Within CCSD(T)//ωB97X-D3(BJ), ion-pair production in the gas phase (e + GaHI → GaH⁺ + I⁻ + e) (remark: not checked against measurements) is found to have a reaction threshold energy from thermochemistry at 0 K of 7.16 eV.
the electron-attachment-induced cleavage of vapor-phase GeFBr3 into neutral GeFBr2 and the atomic bromine anion was studied in ωB97M-V//ωB97X-D3(BJ) (remark: not checked against measurements), where its reaction threshold energy from thermochemistry at 0 K equals -0.16 eV.
Within PBE0-D3(BJ)//ωB97X-D3(BJ), the reaction WS2(g) + e⁻ → WS⁺(g) + S(g) + 2e⁻ (remark: not checked against measurements; a ground state's spin is unsure) is found to have a reaction threshold energy from thermochemistry at 0 K of 12.68 eV.
the gas-phase dissociative ionization e⁻ + NH2F → NHF⁺ + H + 2 e⁻ was studied in r2SCAN-D4//ωB97X-D3(BJ) (remark: not checked against measurements; a ground state's spin is unsure), where its reaction threshold energy from thermochemistry at 0 K equals 15.36 eV.
Within PBE0-D3(BJ)//ωB97X-D3(BJ), the gas-phase dissociative electron attachment e⁻ + SiH2(NMe3) → SiH(NMe3)⁻ (as loosely held pieces) + H (remark: not checked against measurements; a ground state's spin is unsure) is found to have a reaction threshold energy from thermochemistry at 0 K of 3.02 eV.
Within ωB97M-V//ωB97X-D3(BJ), the dissociative (e,2e) reaction of gas-phase PHF2 leading to neutral PF2 and the H⁺ ion (remark: not checked against measurements) is found to have a reaction threshold energy from thermochemistry at 0 K of 16.60 eV.
Within r2SCAN-D4//ωB97X-D3(BJ), the gas-phase dissociative electron attachment e⁻ + AcOEt → CH3CH2OCO + CH3⁻ (parent molecule: ethyl acetate) (remark: not checked against measurements) is found to have a reaction threshold energy from thermochemistry at 0 K of 3.82 eV.
Within PBE0-D3(BJ)//ωB97X-D3(BJ), the gas-phase dissociative electron attachment e⁻ + SiMe2Br2 → SiMe2Br⁻ + Br (remark: not checked against measurements) is found to have a reaction threshold energy from thermochemistry at 0 K of 2.57 eV.